Computed values

formula, symmetry, system, method, density of states within about 0.4 eV of the Fermi level [states/eV per atom]
TiNi12Sb3, P4/mmm, "Au substituting for Ni (site 2 of 5), 8.33% Au", PBEsol, 0.749
C3Ge4Si7, P1, "Sn_Si center (site 6 of 7), substitution level 1/14", mBEEF, 0.049